According to r2SCAN, scandium phosphide (ScP) (P6̄m2) (+3% axial strain in the [112̄0] direction) has a DOS within ~0.2 eV of E_F of 0.122 states/eV per atom, an elastic strain energy of 7.164 meV atom⁻¹ and a uniaxial stress (tension positive) of 3.925 GPa.
According to r2SCAN+SOC, Ta4MoIr3 (I4/mmm) (on the lattice of Zr4MoIr3) (remark: doubtful: a control may not isolate what it is meant to, or may not be quite as described) has a DOS within ~0.2 eV of E_F of 1.040 states/eV per atom.
At the N12 level, Pd₃Hf₂Si₄ (P3̄m1) shows a DOS within ~0.2 eV of E_F of 0.457 states/eV per atom.
At the mBEEF level, In₃AgHf₄ (I4/mmm) ((100)-plane biaxial strain: +3%, cell clamped out of plane) shows a DOS within ~0.2 eV of E_F of 0.765 states/eV per atom.
At the LAK level, GaNi₆Mn (P4/mmm) (-2.4% [001] uniaxial strain, lateral dimensions fixed) shows a DOS within ~0.2 eV of E_F of 0.413 states/eV per atom, a DOS spin polarization near E_F of -25.72 % and a maximum local spin moment of 3.676 Bohr magnetons.
At the PBEsol level, InAg₂RhLa₄ (R3̄m) ((0001) in-plane biaxial strain of +3%) shows a DOS within ~0.2 eV of E_F of 0.865 states/eV per atom, an elastic strain energy of 14.51 meV atom⁻¹ and a mean in-plane normal stress in the tension-positive convention of 2.836 GPa.
At the PBEsol level, CrMnAl (I4mm) shows a DOS within ~0.2 eV of E_F of 0.512 states/eV per atom, a ⟨v_F⟩ of 3.247 10⁵ m/s, a Hill shear modulus of 140.9 GPa, an E_Hill of 346.6 GPa, a C11 of 408.7 GPa and a C12 of 106.1 GPa.
According to SCAN, LaIrPdSb2 (P4/nmm) (-4.5% uniaxial strain along [001]) has a DOS within ~0.2 eV of E_F of 0.420 states/eV per atom.
At the HSE12s level, Fe₂ReSi₃ (Cmmm) (lattice parameters set to MnFe₂Si₃ values) shows a DOS within ~0.2 eV of E_F of 0.261 states/eV per atom, a DOS spin polarization near E_F of -2.01 % and a maximum local spin moment of 2.698 Bohr magnetons.
At the LDA level, Ge3S2Te4 (P3m1) (at 3 GPa) shows a DOS within ~0.2 eV of E_F of 0.568 states/eV per atom.
According to WC, lanthanum diselenide (LaSe₂) (P4/nmm) has a DOS within ~0.2 eV of E_F of 0.178 states/eV per atom.
At the HISS level, Y3Pd2Mg (P4/mmm) (on the lattice of Y3Pd2Al) shows a DOS within ~0.2 eV of E_F of 0.648 states/eV per atom.